β-phase Si3N4 (0001) surface functionalized with NH2 at 6.0 groups/nm² and NH at 6.0 groups/nm², etch step (*N)2(*NH)Zr(NH2) + HF(g) + H2O(g) → (*N)2(*NH)ZrF + H2O(g) + NH3(g) (HF replacing NH2, with H2O as the proton's relay; Zr in place of the reacting Si atom; the site also has a dative bond to *NH), computational cell spanning 1.50 nm² in the surface plane / rev-vdW-DF2//r²SCAN+rVV10 (remark: r2SCAN+rVV10 missed its lab check on barriers; a barrierless path may exist; a higher saddle may lie on the way; the saddle covers only a later part of the step; the saddle covers only part of the step; the saddle may be that of another motion) / ΔE‡_rev (adsorbed products → TS): 0.20 eV
the reaction Rh(CH2CHCHCH2)(Cp)* → Rh(CH2CHCCH2)(Cp)* + H* on Rh(211) precovered with 7.3 CO per nm², 1.78 nm² cell / r²SCAN+rVV10//rev-vdW-DF2 (remark: the same calculation in rev-vdW-DF2 missed its lab check on clean surfaces' barriers; the slab's lower magnetic state isn't used; it binds differently on the clean surface) / transition-state energy relative to that on the clean surface, both referenced to the gas phase: 0.61 eV
SiH4 on Mo(321) with 7.2 preadsorbed Br atoms per nm², 1.11 nm² of surface per periodic cell / optB88-vdW//rev-vdW-DF2 (remark: the same calculation in rev-vdW-DF2 missed its lab check on clean surfaces; an adsorbed state may be short-lived; it may split as it lands) / energy of adsorption (negative = exothermic): -0.37 eV
distorted cubic TaN(100) without adsorbates, Cl atom (bonded to Mo, and to Ta of the surface; Cl-Mo 2.44 Å, Cl-surface Ta 2.41 Å; one of 2 alike) of intact adsorbed MoCl5, surface concentration Γ = 0.65 nm⁻² / RPBE ΔSCF on r²SCAN+rVV10 geometries (remark: its lab check passed, but had no case like this; the thin slab distorts; the surface is metastable, as it has a lower form; may be in another magnetic state; the slab is probably too thin, so it may be 0.4 eV off) / binding energy of the Cl 2p3/2 photoemission line (zero at the Fermi level, calibrated using one measured line): 199.26 eV
Al2Pt (Fm-3m, #225), suspended 1.05 nm diameter [110]-oriented nanowire, modeled as a periodic Al14Pt7 cell of 21 atoms / RPBE on rescaled r²SCAN geometries (remark: partly reconstructed from the ideal cut) / Fermi-level DOS per atom: 0.481 states/(eV atom)
sapphire (Al2O3), interstitial Co, defect charge +1, spin moment 2 μB, concentration 1·10²⁰ cm⁻³, neglecting scattering by free electrons and holes / HSE06 (partly with r²SCAN force constants) + T-matrix and Boltzmann transport (remark: the same calculation in r2SCAN missed its lab check on dopants that give free carriers; the defect's scattering is probably a little low; leaves out scattering by the defect's spin or reorientation) / average defect scattering rate of 2 THz phonons from the force-constant difference alone: 0.72 ns⁻¹ / average defect scattering rate of 3 THz phonons from the force-constant difference alone: 4.0 ns⁻¹ / average defect scattering rate of 4 THz phonons from the force-constant difference alone: 14 ns⁻¹ / average defect scattering rate of 6 THz phonons from the force-constant difference alone: 72 ns⁻¹ / average defect scattering rate of 8 THz phonons from the force-constant difference alone: 150 ns⁻¹ / average defect scattering rate of 12 THz phonons from the force-constant difference alone: 160 ns⁻¹
interstitial H near the interface of amorphous HfO2 on monolayer MoS2, 0.4 Å into the monolayer MoS2 from interface 2, bonded to 1 O at charge +1, bonded to 1 S at charge -1 / HISS (remark: one site in one model; the same calculation in HSE06 missed its lab check) / effective correlation energy U_eff at charge state 0: -2.63 eV
dried amorphous SiO2, with strained, exposed Si and 1.4 free OH per nm², surface O atom (bonded to 2 Si, and to Hf of the adsorbate; 0.5 Å below the adsorbate-free surface's top heavy atom) beside intact adsorbed HfCp2Cl2, coverage 0.69 per nm² / PBEsol ΔSCF on r²SCAN+rVV10 geometries (remark: its lab check passed, but had no case like this; one small patch, and a learned potential made the glass; the surface is metastable, as it has a lower form) / binding energy Eb of the oxygen 1s level with respect to the vacuum level of the surface without adsorbates (calibrated to one measured line): 537.47 eV / O 1s core-level shift with respect to the substrate line: -0.71 eV
clean Co(0001) surface, surface Co atom (bonded to H and 9 Co, and to C of the adsorbate; level with the adsorbate-free surface's top heavy atom; one of 2 alike) beside intact adsorbed (benzene)(1,3-cyclohexadiene)ruthenium, surface concentration Γ = 1.19 nm⁻² / PBEsol ΔSCF on r²SCAN+rVV10 geometries (remark: its lab check passed, but had no case like this; partly dissociated, with a bond stretched by over 18%; its calibration, in a metal, may not carry over; about the mean of a spin-split line) / binding energy of the Co 2p3/2 photoemission line (zero at the Fermi level, calibrated using one measured line): 778.24 eV
alpha-GaN, K on the Ga site, charge +1, spin 3/2, about Cs symmetry, nucleus: Ga with 4 N at 1.95 Å, 2.79 Å from the atom with the most spin / HSE06 (remark: a state with opposed spins is lower; the ground state is unsure) / ⁶⁹Ga quadrupolar coupling constant CQ: -1.13 MHz / asymmetry parameter η: 0.07 / Voronoi spin population of the atom: -0.003 electrons / integrated s spin density inside the atomic PAW sphere: -0.001 electrons / PAW-sphere p spin population of the atom: -0.004 electrons
In-Ga-O in the amorphous phase (In:Ga at. ratio 1:5), O atom (neighbours Ga at 1.88 Å (which has 5 O), Ga at 1.92 Å (5 O), Ga at 1.92 Å (5 O)), sample 7, generated by quenching, no defect introduced / r2SCAN (remark: not checked against measurements; a learned potential made the glass) / initial-state contribution to the O 1s binding energy shift from the average over O atoms in the defect-free film: -0.46 eV
In-Ga-Zn oxide (amorphous, 4:1:1 metal atomic ratio), O atom (neighbours In at 2.19 Å (which has 5 O), In at 2.25 Å (5 O), In at 2.29 Å (5 O), In at 2.32 Å (6 O); 1.68 Å from the defect) at an O vacancy (charge +2; the missing O was bonded to 4 In; nearest metals In at 2.0 Å, In at 2.3 Å, In at 2.5 Å, In at 2.6 Å and In at 3.1 Å) / r²SCAN with a full core hole (remark: such values missed their lab check; a learned potential made the glass; includes a lasting rearrangement of the glass) / E_onset(with defect) − E_onset(without defect) for the same atom's O K-edge absorption: -0.40 eV / change in oxygen K-edge X-ray absorption centroid energy from that of the same atom without the defect: -0.56 eV